Calculations on the reaction [C6H17N2Si]* + RuCpEt(CO)2 → [C6H17N2Si]Ru(C5H5)Et(CO)* + CO (RuCpEt(CO)2 = dicarbonyl(cyclopentadienyl)(ethyl)ruthenium) at a full inhibitor layer of bis(dimethylamino)dimethylsilane (bound by SiMe2(NMe2)2 → SiC6H17N2* + ½ H2; 1.9 per nm²) on Ru (0001), bare (A = 1.57 nm² per cell) with optB88-vdW//r2SCAN+rVV10 (remark: not checked against measurements) yield a reaction energy (from the separated reactants to the adsorbed products) of 1.12 eV and a reaction energy (from the separated reactants to the separated products) of 1.25 eV.
With rev-vdW-DF2, we obtain for the CO₂ adsorbate on the Al/Rh-terminated RhAl(110) facet a shortest bond from adsorbate O to surface Al of 1.93 Å, a shortest bond from adsorbate C to surface Rh of 2.04 Å, a shortest bond from adsorbate C to surface Al of 2.47 Å and a O-C bond length within the adsorbate of 1.30 Å.
With r2SCAN ΔSCF on r2SCAN+rVV10 geometries, we obtain for an O atom (bonded to C and Al, and to Rh of the surface) of intact adsorbed AlMe2(OiPr) on bare (111)-oriented rhodium surface (surface concentration Γ = 1.01 nm⁻²) (remark: not checked against measurements; partly dissociated, with a bond stretched by over 18%; at best metastable, as a reacted form is lower) a core-level O 1s binding-energy shift (relative to O bonded to C and Al in gaseous AlMe2(OiPr), after adding the adsorbate-free surface's work function) of -0.65 eV, an initial-state part of the O 1s shift (relative to O bonded to C and Al in gaseous AlMe2(OiPr), after adding the adsorbate-free surface's work function) of 2.05 eV and a final-state (screening) part of the O 1s shift (relative to O bonded to C and Al in gaseous AlMe2(OiPr), after adding the adsorbate-free surface's work function) of -2.70 eV.
Calculations on a substitutional Bi impurity in cubic Cu [Fm3̄m, No. 225] with RPBE + defect scattering theory yield a residual resistivity in the dilute limit of 4.73 μΩ cm per at.%.
With DFT (r2SCAN), we obtain for w-ZnO with a 180° domain wall on (101̄0) (IDB* zigzag inversion domain boundary, -4% biaxial strain perpendicular to the c axis) (remark: not checked against measurements) a wall energy of 213.8 mJ/m², a barrier for the whole wall to move one step of 396.5 mJ/m² and a change in polarization across the wall of 205.4 μC/cm².
Calculations on the reaction H2S(g) → SH* + H* (dissociative adsorption) at the two atoms of one dimer (bare Si and bare Si) on clean Si(001)-2×1 (2.36 nm² cell) with r2SCAN+rVV10 yield a S-Si distance at the transition state (a bond that the reaction forms) of 2.32 Å, a H-Si distance at the transition state (a bond that the reaction forms) of 2.07 Å, a S-H distance at the transition state (a bond that the reaction breaks) of 1.52 Å and a lower bound on the transition state's imaginary frequency of 531 cm-1.
Calculations on Si on N's site next to a vacancy of N in β-Si3N4 [P63/m] (charge +1, spin 1/2, on the N site with 3 Si at a mean 1.73 Å and the N site with 3 Si at a mean 1.74 Å, about C1 symmetry, nucleus: Si with 4 N at 1.72 to 1.74 Å, 5.93 Å from the atom with the most spin) with PBEsol on HSE06 geometries yield a net spin on the atom (in its Voronoi cell) of 0.010 electrons.
Calculations on a Pca2_1 HfO₂ (101) slab in vacuum (8 cation layers) (polar direction c, strained -1.5% along both in-plane directions, no surface passivation, sides designated by the polarization of the bulk-truncated slab) with r2SCAN+rVV10 (remark: not checked against measurements; the film left that phase as it relaxed, and what it became depends on the search) yield an excess energy per surface area (mean of both faces, relative to the equally strained crystal) of 2.316 J/m², an energy relative to the bulk monoclinic (P21/c) phase without strain of 703.1 meV per cation and a vacuum level at the polarization's positive face minus that at its negative face of 0.00 eV.
With HSE06 on r2SCAN geometries, we obtain for a Zn atom (bonded to 4 O at 1.97 to 2.03 Å) in a-InGaZnO₄ (cooling rate 3 K/ps) (non-defective cell, melt-quench realization 5) (remark: such values missed their lab check; a learned potential made the glass) a quadrupole coupling C_Q of ⁶⁷Zn of 28.2 MHz.
Calculations on initially bare monoclinic ZrO2(-111), after adsorbing 1.5 HF per nm² (1.33 nm² cell) with r2SCAN+rVV10 (remark: from a provisional projection) yield a mean ICOHP of the intact back bonds to Zr before the modification (surface O bonded to 1 H of the added atoms) of -6.47 eV and a mean ICOHP of the intact back bonds to Zr after the modification (surface O bonded to 1 H of the added atoms) of -3.79 eV.
Calculations on a pair of neutral Sr and Os atoms in vacuum (different orbitals for different spins, lowest state found) with scalar-relativistic r2SCAN yield a net number of unpaired spins (1.4 Å apart) of 0.00, a net number of unpaired spins (1.5 Å apart) of 0.00, a net number of unpaired spins (1.6 Å apart) of 0.00, a net number of unpaired spins (1.8 Å apart) of 2, a net number of unpaired spins (2 Å apart) of 2 and a net number of unpaired spins (2.2 Å apart) of 2.
With rev-vdW-DF2, we obtain for BH2OC(CH3)(CHC(CH3)(O)) adsorbed on Ni(111) a longest O-C bond length within the adsorbate of 1.44 Å and a longest C-C bond length within the adsorbate of 1.51 Å.